DFT results

| Crystal | Method | Remark | Result |
|---|---|---|---|
| film of ZrGa on β-Ga2O3(100) | r²SCAN with HSE06 band edges | this method failed its lab check | electron barrier 0.11 eV; hole barrier 4.08 eV |
| P2/c ScTaO4(11-1) on C2/c K2PaF7(001) | r²SCAN+rVV10 with HSE06 band edges | - | valence offset (film less substrate) 1.80 eV; conduction offset (film less substrate) 1.67 eV |
| monolayer HfS2 on PdBi2 | r²SCAN+rVV10 with HSE06 band edges | this method failed a lab check: a barrier's change between two contacts, against spectra | electron barrier 0.239 eV; hole barrier 1.814 eV |
| R3m BaTiO3(11-20) on Pm-3m Mg3NF3(100) | r²SCAN+rVV10 with HSE06 band edges | - | valence offset (film less substrate) -1.54 eV; conduction offset (film less substrate) -3.36 eV |
| Fm-3m SrF2(111) on Fm-3m HfO2(111) | r²SCAN+rVV10 | - | work of separation 0.80 J/m²; shortest distance across 2.07 Å; interface dipole -1.03 eV |
| film of TaNi3 on 4H-SiC(000-1) | r2SCAN meta-GGA | - | interface energy 1.48 J/m² |
| film of Ta5Si3 on 4H-SiC(0001) | r2SCAN meta-GGA | - | interface energy 2.68 J/m² |
| CuPd(110) on SiC(10−10) (4H structure) | r²SCAN+rVV10 | - | spacing 1.62 Å |
| hexagonal InGaO3(11-20) on pyrite-type RuSe2(100) | r²SCAN+rVV10 | - | work of separation 0.96 J/m²; shortest distance across 2.20 Å; interface dipole 0.01 eV |
| hexagonal Sm(0001) on rhombohedral GaF3(0001) | r²SCAN+rVV10 | this method failed a lab check: work of separation | work of separation 3.55 J/m² |
| hexagonal Pd2Ge(11-21) on rhombohedral RbIO3(11-20) | r²SCAN+rVV10 | - | shortest distance across 2.04 Å; interface dipole 1.12 eV |
| β-Al0.75In0.5Ga0.75O3/β-Ga2O3 interface on a (001) β-Al0.75In0.5Ga0.75O3 substrate | a dielectric-dependent hybrid with spin–orbit coupling | this method failed a lab check: barrier for holes | hole barrier from the first layer into the second 0.005 eV |
| film of RhSn2 on AlGaN2(0001) | r2SCAN meta-GGA | - | interface energy 1.57 J/m² |
| P-3m1 ZrS2(0001) on R-3m Ca2Pt3O8(0001) | r²SCAN+rVV10 | - | work of separation 0.58 J/m²; shortest distance across 3.02 Å; interface dipole 2.41 eV |
| In0.875Al0.125As0.375P0.625/ZnSe1−xTex (x = 0.6875) interface on a (110) ZnSe0.3125Te0.6875 substrate | HSE06 with spin–orbit coupling | - | hole barrier from the first layer into the second -0.049 eV; calculated first layer's gap 1.121 eV; calculated second layer's gap 1.864 eV |
| hexagonal Ti2AlC(0001) on rhombohedral Al2O3(0001) | r²SCAN+rVV10 | this method failed a lab check: work of separation | work of separation 1.74 J/m² |